Formula, Space group, Case, Theory, Remark, Result, expt.
monoclinic C12F8N4S2, C2/m, -, HISS+SOC, -, calculated energy band gap 1.29 eV, -
tetragonal Hf3MnPd12, P4/mmm, under +3% shear between [001] and [110], PBEsol+DMFT, -, largest long-lived d-shell local moment in the paramagnetic state 4.167 μB; max. d-shell μ_inst 4.235 μB, -
MgLaFe2Sb2, P-3m1, -, PET-OMat-S (machine-learned potential), -, volume 20.6 Å³ per atom, -
C2H3P, Cmc21, -, vdW-DF-cx, -, volume 13.3 Å³ per atom, -
hexagonal BiF3, P63/mmc, -, HSE06+BSE, -, exciton binding energy (lowest direct state) 0.787 eV; first bright exciton energy EX 6.010 eV; strong-absorption onset (α = 10 μm⁻¹) 5.779 eV; R(589 nm) 12.39 %; n(589 nm) 2.086, BiF3 (phase not stated): refractive index 1.74 (at 589 nm)
tetragonal Hf3Te2, I4/mmm, uniaxial strain ε = +0.75% along [100], optB88-vdW, -, electronic DOS in a window of about ±0.2 eV centered on the Fermi energy 0.466 states/eV per atom, -
tetragonal Ti7Bi, I4/mmm, -, rVV10, doubtful: it includes the strain energy of another functional's geometry, formation energy 0.00 eV per atom, -
monoclinic C4H3N3, Pc, uniaxial strain ε = +4.5% along [001], r2SCAN+D3(BJ)-ATM, -, calculated energy band gap 4.55 eV, -
orthorhombic Ba3NiRu2Ir3As6, F222, under biaxial strain of +2.4% in the (100) plane, HSE06 hybrid DFT, -, calculated energy band gap 0.00 eV, -
MnAl6Pb2, P-62m, -, HSE06 hybrid DFT, -, calculated energy band gap 0.00 eV, -
monoclinic Sr2GeO2Se2, C2/m, -, DFT-LDA, doubtful, conduction-band effective mass 0.22 mₑ, -
trigonal TaSn3SSe7, P3m1, under biaxial strain of -1% in the (0001) plane, HSE06+D3(BJ), -, volume 22.8 Å³ per atom, -
orthorhombic TiCr2NbO8, C222, pressure: 6 GPa, HSE06 hybrid DFT, -, largest local spin magnetic moment μ_spin 2.512 μB, -
triclinic C10H10Au2Cl2N2S2, P-1, -, HSE06+D3, doubtful, conduction-band effective mass 4.01 mₑ, -
orthorhombic CO2, Pbcn, -, HSE06+D3, -, relative total energy (Pa-3 phase taken as zero) 11.65 meV per atom, -
cubic LiLuRhSb, F-43m, -, BLYP, -, polycrystalline P-wave velocity 3.903 km/s; transverse elastic wave velocity in the polycrystal 2.019 km/s; Debye temperature ΘD from the average sound velocity 253.3 K, -
triclinic C5H6N2O4, P-1, under biaxial strain of +2% in the (010) plane, DD-RSH-CAM, -, calculated energy band gap 7.68 eV, -
tetragonal Na3PO4, I-42m, -, OFR2, -, calculated lowest direct band-gap energy E_dir 4.098 eV, -
tetragonal ZrMn2Zn3, P4/mmm, under biaxial strain of -3% in the (001) plane, SCAN, -, magnetic moment 0.00 μB/atom, -
rhombohedral Ga4SSeTe4, R3m, -, r2SCAN+rVV10, -, volume 25.0 Å³ per atom, -
Zn8S3O2SeTe2, Pmm2, -, DFT (PBEsol), -, ρ 5.256 g/cm3; avg. NN distance rNN 2.203 Å; lattice parameter a 3.794 Å; unit-cell parameter b 7.675 Å; unit cell dimension c 10.69 Å; average Zn-site bond length (first coordination sphere) 2.267 Å, -
BaSiO3, P212121, "-3.6% biaxial strain in the (100) plane, other dimensions held", r2SCAN meta-GGA, -, calculated lowest direct band-gap energy E_dir 5.837 eV, -
orthorhombic Nb2WMoSe8, Pmm2, uniaxial strain ε = +2.25% along [100], rev-vdW-DF2, -, volume 21.5 Å³ per atom, -
monoclinic C22H18N4O6S2, P21/c, uniaxial strain ε = +1.5% along [100], DFT-LDA, -, calculated energy band gap 1.49 eV, -